Simulation summary

We ran LDA on a Ga dopant on a Zn site (site 3 of 3) in SrZn11 (space group I4_1/amd, #141) (1 in 22) (remark: doubtful: it includes the strain energy of another functional's geometry) and found that its substitutional energy is -0.21 eV.
When the (11-20) surface of Ni2SnSb (space group P-6m2, #187) (7.8 Å film) is calculated with r²SCAN+rVV10, the specific surface energy is 1.53 J/m2.
We ran HSE12s on the (10-10) surface of Hf6AgSb2 (space group P-62m, #189) (20.0 Å film) and found that its workfunction is 4.01 eV.
We ran HSE06 on the (101) surface of D1a MoNi4 (11.9 Å film) (remark: doubtful: it includes the strain energy of another functional's geometry) and found that its specific surface energy is 2.82 J/m2.
We ran HSEsol on a (100)-oriented film of Ti2Pt2In (about 7 Å thick (on the ordered crystal's own axes), with Cu for the outermost Pt) and found that its density of states N(E) averaged over approximately EF ± 0.2 eV is 0.546 states/eV per atom, its spin polarization near the Fermi level is 6.56 % and its maximum site-projected spin moment is 0.870 μB.
When a neutral Y vacancy (next to 1 P, 2 Sb and 3 Te) in Y8Sb3PTe4 (space group R-3m) (32-atom cell) is calculated with PBEsol, the density of states N(E) averaged over approximately EF ± 0.4 eV is 0.320 states/eV per atom.
We ran PBEsol+DMFT on a (001) film of TiIn (about 10 Å thick ({10-10} on the underlying hexagonal axes)) and found that its long-time d-shell moment in the paramagnet (maximum over sites) is 0.641 μB, its maximum equal-time d-shell moment is 1.755 μB and its quasiparticle mass renormalization is 1.545.
We ran HSE06 on the (11-20) surface of Sc4Zn3Al (space group R-3m) (11.7 Å film) and found that its workfunction is 3.94 eV.
When a Pt dopant on a Ni site in Mg5Ni (space group P-62m, #189) (1 in 6) is calculated with r²SCAN, the a is 5.245 Å, the unit-cell parameter c is 4.767 Å, the average distance from the dopant site to its 12 nearest neighbors is 2.958 Å and the atomic volume change ΔΩ/Ω0 is -0.043 %.
We ran MACE-MPA-0 (machine-learned potential) on K2MgSnS4 (space group I-42m) and found that its formation energy from the elements is -1.03 eV/atom.
We ran PBEsol on neutral Sn on the Cu site in Ni6AuCu2Sn3 (space group I4/mmm, #139) (24-atom cell, from the pure elements) and found that its defect formation energy is 0.71 eV.
We ran PBEsol on Zr3ZnO (space group Cmcm) and found that its density of states N(E) averaged over approximately EF ± 0.4 eV is 0.698 states/eV per atom, its VRH shear modulus G is 76.21 GPa, its Hill Young's modulus EH is 194.5 GPa, its isotropic Poisson ratio (VRH) is 0.276, its aggregate compressional wave velocity VP is 5.864 km/s and its shear sound speed (polycrystalline) is 3.263 km/s.